{"formula": "NbWSi4 (niobium tungsten silicide)", "sg": "C2/m, no. 12", "xc": "rev-vdW-DF2", "electronic density of states near the Fermi level (within about 0.2 eV) [states/eV per atom]": 0.261}
{"formula": "MoMn intermetallic", "sg": "Cmmm, no. 65", "xc": "LAK", "remark": "doubtful", "electronic density of states near the Fermi level (within about 0.2 eV) [states/eV per atom]": 0.906, "average Fermi velocity [10⁵ m/s]": 4.707, "spin polarization near EF [%]": -11.30, "largest atomic spin magnetic moment [μB]": 2.983}
{"formula": "AgCuAl3", "sg": "Cm", "xc": "PBE", "electronic density of states near the Fermi level (within about 0.2 eV) [states/eV per atom]": 0.316}
{"formula": "C15 yttrium dialuminide", "xc": "PW91", "electronic density of states near the Fermi level (within about 0.2 eV) [states/eV per atom]": 0.590}
{"formula": "ordered Hf0.75Ti0.25N", "sg": "Pm-3m, no. 221", "xc": "WC", "electronic density of states near the Fermi level (within about 0.2 eV) [states/eV per atom]": 0.360}
{"formula": "DyCo2Si2 (dysprosium cobalt silicide)", "sg": "I4/mmm, no. 139", "xc": "PBEsol", "electronic density of states near the Fermi level (within about 0.2 eV) [states/eV per atom]": 1.434, "spin polarization near EF [%]": -58.47, "largest atomic spin magnetic moment [μB]": 4.787}
{"formula": "ordered Si1.5Ge0.5Pd", "sg": "F222, no. 22", "xc": "PBE", "electronic density of states near the Fermi level (within about 0.2 eV) [states/eV per atom]": 0.405}
{"formula": "Cd3BiNAs2", "sg": "P-6m2", "case": "at 1.5 GPa", "xc": "r2SCAN", "electronic density of states near the Fermi level (within about 0.2 eV) [states/eV per atom]": 0.159}
{"formula": "Sn2Pb3Si3 (tin lead silicide)", "sg": "P3m1, no. 156", "xc": "LDA", "electronic density of states near the Fermi level (within about 0.2 eV) [states/eV per atom]": 0.133}
{"formula": "Ga2NAs", "sg": "P3m1, no. 156", "xc": "RPBE", "electronic density of states near the Fermi level (within about 0.2 eV) [states/eV per atom]": 0.134}
{"formula": "BaSnNb2O6 (barium tin niobium oxide)", "sg": "P4/mmm, no. 123", "case": "on the lattice of PbSnNb2O6", "xc": "vdW-DF-C09", "electronic density of states near the Fermi level (within about 0.2 eV) [states/eV per atom]": 0.298}
{"formula": "WTiO4 (tungsten titanium oxide)", "sg": "Cmmm, no. 65", "xc": "LDA", "electronic density of states near the Fermi level (within about 0.2 eV) [states/eV per atom]": 0.584}
{"formula": "Bi2AlFeO6 (bismuth aluminum iron oxide)", "sg": "Cm, no. 8", "case": "on the lattice of Bi2RuFeO6", "xc": "RPBE", "remark": "doubtful", "electronic density of states near the Fermi level (within about 0.2 eV) [states/eV per atom]": 0.117, "spin polarization near EF [%]": -49.87}
{"formula": "VAg3 intermetallic", "sg": "Pm-3m, no. 221", "case": "+1% uniaxial strain along [111], other dimensions held", "xc": "PBE", "electronic density of states near the Fermi level (within about 0.2 eV) [states/eV per atom]": 0.692, "average Fermi velocity [10⁵ m/s]": 3.331, "spin polarization near EF [%]": 38.89, "largest atomic spin magnetic moment [μB]": 2.773, "strain-induced change in total energy [meV/atom]": 0.797, "longitudinal stress in uniaxial tension (+) or compression (−) [GPa]": 1.468}
{"formula": "SrPd2P2 (strontium palladium phosphide)", "sg": "I4/mmm, no. 139", "xc": "PBEsol", "electronic density of states near the Fermi level (within about 0.2 eV) [states/eV per atom]": 0.367}
{"formula": "hcp elemental rhodium", "sg": "P63/mmc, no. 194", "xc": "LDA", "electronic density of states near the Fermi level (within about 0.2 eV) [states/eV per atom]": 1.533}